Computed values

| Compound | Space group | System | Method | Result |
|---|---|---|---|---|
| PdNiGe2 | Pmc21 | - | MACE-MPA-0 (machine-learned potential) | V/N 15 Å^3/atom |
| gamma-CuI(110) | F-43m | 10.6 Å film | GGA-PBEsol | γ_surf 0.2 J/m2 |